A vacancy of O in monoclinic HfO2 (P21/c) (charge -2, spin 1, on the O site with 4 Hf at a mean 2.20 Å, about C1 symmetry, nucleus: Hf with 7 O at 2.06 to 2.24 Å, 3.42 Å from the atom with the most spin) was studied in HSE06 (remark: hardly checked against measurements for such a metal; the ground state is unsure; the orbital term is left out, and may be large; the isotropic part lacks core polarization), where its isotropic hyperfine coupling constant of ¹⁷⁷Hf equals 11.4 MHz and its axial part (A∥ − A_iso)/2 of the ¹⁷⁷Hf hyperfine tensor equals -0.42 MHz.